Simulation summary

| formula | system | functional | remark | result |
|---|---|---|---|---|
| a-InGaZnO4 | Ga atom (bonded to 5 O; 3.93 Å from the defect) at an O vacancy (charge +2; the missing O was bonded to 3 In and 1 Ga; nearest metals Ga at 2.2 Å, In at 2.2 Å, In at 2.3 Å, In at 2.6 Å and Ga at 3.4 Å) | LAK on r2SCAN geometries | such values missed their lab check; a learned potential made the glass | quadrupole coupling C_Q of ⁷¹Ga 8.0 MHz |
| amorphous In-Ga-Zn oxide (In:Ga:Zn = 1:2:1) | Ga atom (bonded to 4 O; 3.90 Å from the defect) at an O vacancy (charge +2; the missing O was bonded to 2 Ga and 1 Zn; nearest metals Zn at 2.2 Å, Ga at 2.3 Å, Ga at 2.6 Å, Zn at 3.3 Å and Zn at 3.5 Å) | r2SCAN meta-GGA | such values missed their lab check; a learned potential made the glass; the sign means little, as η is near 1 | quadrupole coupling C_Q of ⁷¹Ga -13.5 MHz; field-gradient asymmetry η 0.93 |
| amorphous oxide with a metal composition of In:Ga:Zn = 1:3:2 | Ga atom (bonded to 4 O; 3.71 Å from the defect) at interstitial H (charge +1; as a hydroxyl; nearest metals Ga at 2.4 Å, Zn at 2.5 Å, Zn at 2.8 Å, Zn at 2.9 Å and Zn at 2.9 Å) | r2SCAN meta-GGA | such values missed their lab check; a learned potential made the glass | quadrupole coupling C_Q of ⁷¹Ga -11.2 MHz; field-gradient asymmetry η 0.46 |
| amorphous In-Ga oxide (In:Ga = 3:1) | Ga atom (bonded to 4 O; 3.91 Å from the defect) at interstitial H (charge -1; as H on metal; nearest metals In at 1.8 Å, In at 1.9 Å, Ga at 3.1 Å, In at 3.2 Å and In at 3.4 Å) | HSE06 on r2SCAN geometries | such values missed their lab check; a learned potential made the glass; usually not the lowest form at this charge; includes a lasting rearrangement of the glass | quadrupole coupling C_Q of ⁷¹Ga 18.2 MHz |
| amorphous In-Ga-Zn oxide (In:Ga:Zn = 2:1:1) | Ga atom (bonded to 4 O; 3.45 Å from the defect) at interstitial H (charge -1; as a hydroxyl; nearest metals In at 2.8 Å, In at 2.8 Å, In at 2.9 Å, In at 3.0 Å and In at 3.1 Å) | HSE06 on r2SCAN geometries | such values missed their lab check; a learned potential made the glass; it may ionize in a larger cell; metals trap two of the electrons, and in HSE06 such forms are almost never as stable as charge +1; includes a lasting rearrangement of the glass | quadrupole coupling C_Q of ⁷¹Ga 26.1 MHz |
| a-Ga2O3 | Ga atom (bonded to 5 O; 3.49 Å from the defect) at an O vacancy holding one H (charge -1; as H on metal; the missing O was bonded to 3 Ga; nearest metals Ga at 1.6 Å, Ga at 1.6 Å, Ga at 2.1 Å, Ga at 3.3 Å and Ga at 3.4 Å) | HSE06 on r2SCAN geometries | such values missed their lab check; a learned potential made the glass; metals trap two of the electrons, and in HSE06 such forms are almost never as stable as charge +1 | quadrupole coupling C_Q of ⁷¹Ga 10.2 MHz |
| amorphous In-Ga-Zn oxide (In:Ga:Zn = 4:1:1) | Ga atom (bonded to 5 O; 3.69 Å from the defect) at an O vacancy (charge +2; the missing O was bonded to 2 In and 2 Zn; nearest metals In at 2.0 Å, Zn at 2.4 Å, In at 2.7 Å, Zn at 2.8 Å and In at 3.4 Å) | r2SCAN meta-GGA | such values missed their lab check; a learned potential made the glass; includes a lasting rearrangement of the glass | quadrupole coupling C_Q of ⁷¹Ga 19.2 MHz; field-gradient asymmetry η 0.63 |
| amorphous Ga-Zn-O with Ga:Zn = 5:1 | Ga atom (bonded to 4 O; 2.97 Å from the defect) at an O vacancy (charge +2; the missing O was bonded to 2 Ga and 1 Zn; nearest metals Ga at 2.0 Å, Zn at 2.4 Å, Ga at 2.9 Å, Ga at 3.0 Å and Ga at 3.1 Å) | r2SCAN meta-GGA | such values missed their lab check; a learned potential made the glass; includes a lasting rearrangement of the glass | quadrupole coupling C_Q of ⁷¹Ga -18.0 MHz; field-gradient asymmetry η 0.81 |
| amorphous In-Ga-Zn oxide (In:Ga:Zn = 3:2:1) | Ga atom (bonded to 4 O; 2.91 Å from the defect) at an O vacancy holding one H (charge +1; as H on metal; the missing O was bonded to 2 In and 1 Zn; nearest metals In at 1.9 Å, Zn at 2.3 Å, In at 2.6 Å, Ga at 2.9 Å and Ga at 3.3 Å) | LAK on r2SCAN geometries | such values missed their lab check; a learned potential made the glass; includes a lasting rearrangement of the glass | quadrupole coupling C_Q of ⁷¹Ga -18.0 MHz |
| amorphous In-Ga-Zn oxide (In:Ga:Zn = 10:1:1) | Ga atom (bonded to 4 O; 2.85 Å from the defect) at interstitial H (charge -1; as a hydroxyl; nearest metals In at 2.5 Å, In at 2.8 Å, In at 2.8 Å, Ga at 2.8 Å and Zn at 2.9 Å) | HSE06 on r2SCAN geometries | such values missed their lab check; a learned potential made the glass; it may ionize in a larger cell; metals trap two of the electrons, and in HSE06 such forms are almost never as stable as charge +1; includes a lasting rearrangement of the glass; the sign means little, as η is near 1 | quadrupole coupling C_Q of ⁷¹Ga -22.6 MHz |
| amorphous In-Ga-Zn oxide (In:Ga:Zn = 1:1:2) | Ga atom (bonded to 4 O; 3.05 Å from the defect) at an O vacancy (charge 0; the missing O was bonded to 2 In and 2 Zn; nearest metals Zn at 1.7 Å, In at 2.2 Å, In at 2.6 Å, Zn at 3.0 Å and Ga at 3.1 Å) | r2SCAN meta-GGA | such values missed their lab check; a learned potential made the glass | quadrupole coupling C_Q of ⁷¹Ga 11.8 MHz; field-gradient asymmetry η 0.57 |
| amorphous In-Ga-O with In:Ga = 1:5 | Ga atom (bonded to 5 O at 1.81 to 2.09 Å), defect-free, quenched sample 2 | r2SCAN meta-GGA | such values missed their lab check; a learned potential made the glass | quadrupole coupling C_Q of ⁷¹Ga -25.1 MHz; field-gradient asymmetry η 0.18 |